First-principles data

r²SCAN+rVV10 gives the band of the scissor of CH2 bonded to C and Si (one mode per cell) at the reacting site before the step O-H* + O-Si(nPr)Cl2* → (O)2Si(nPr)Cl* + HCl (earlier: Si(nPr)Cl3 binds at O-H and loses Cl as HCl) on OH-terminated amorphous SiO₂ (4.1 OH nm⁻²) (1.5 nm² supercell) (remark: not checked against measurements; one small patch, and a learned potential made the glass) an infrared intensity (per cell, field normal to the surface) of 0.1 km/mol. harmonic transition-state theory on RPBE//rev-vdW-DF2 predicts that the elementary step Ru(CO)₄* → Ru(CO)₃* + CO* on RuAl(110) with mixed Al/Ru termination (remark: a bond is so stretched that an adsorbate may be little more than its pieces; a ligand is bound by another atom than usual; the barrier may be far too high, as the path may not begin at the reactant's lowest pose; it probably has a faster way to split; the saddle is mainly another motion than the bond's breaking; further bonds break past the saddle) has a log10 of the forward rate constant in s⁻¹ (200 °C) of 12.9, a log10 of the forward rate constant in s⁻¹ (300 °C) of 13.1 and a log10 of the forward rate constant in s⁻¹ (400 °C) of 13.1. optB88-vdW//rev-vdW-DF2 gives the reaction SiHI2* → SiI2* + H* on Si-terminated Mo3Si(110) precovered with 14.8 F per nm² (1.35 nm² cell) (remark: the same calculation in rev-vdW-DF2 missed its lab check on clean surfaces' barriers; the surface itself rearranges; the layer rearranges into a higher form than its reference, and a lower one may exist; the layer has a lower arrangement that the search missed; may include a further rebuilding of the surface) an activation barrier from the adsorbed reactant of 0.53 eV. PBEsol on HSE06 geometries predicts that a pair made of Al incorporated on the Ge sublattice and Al incorporated on the Ge sublattice in tetragonal germanium(IV) oxide (charge 0, spin 1, about Cs symmetry, nucleus: Ge with 6 O at 1.83 to 1.97 Å, 1.97 Å from the atom with the most spin) (remark: not a gapped ground state in this method; the isotropic part lacks core polarization) has an isotropic ⁷³Ge hyperfine coupling a of 4.79 MHz and an axial ⁷³Ge hyperfine coupling b (A∥ = a + 2b) of 0.11 MHz.